With r2SCAN, we obtain for rhombohedral aluminum monoxycarbide (Al₂CO) in R-3m an electron effective mass of 0.31 m0.
With r2SCAN, we obtain for rhombohedral CaIn₂SnO₆ in R3 ((10-10) biaxial strain, ε = +1.5%) (remark: without LO-TO splitting) an ω_max(Γ) of 604 cm⁻¹.